Simulation summary

## 4H-SiC (P63mc), Sc on Si's site next to interstitial F, in its lowest form at each charge
DFT-HSE06 results
remark: not checked against measurements
charge-state -2 relaxation volume, Fermi level pinned to the valence band edge: 17.9 Å^3
relaxation volume in charge state -2 with the Fermi level at the conduction band minimum: 17.1 Å^3
rate of change of the formation energy with equibiaxial tensile strain in (001), charge -2, Fermi level at the top of the valence band: -480 meV/%
strain derivative of the defect formation energy for uniaxial stress along [100] (tensile strain positive), charge state -2, E<sub>F</sub> at the VBM, minimum over defect orientations: -235 meV/%
upper limit over orientations of the formation energy vs. tensile strain slope, uniaxial stress along [100], charge -2, Fermi energy at the valence band edge: -167 meV/%

## alpha-Al2O3 (R-3c), Ge on Al's site next to Zn on Al's site, in its lowest form at each charge
DFT-r2SCAN results
remark: not checked against measurements
charge-state +1 relaxation volume, Fermi level pinned to the valence band edge: 6.0 Å^3
relaxation volume in charge state +1 with the Fermi level at the conduction band minimum: 13.9 Å^3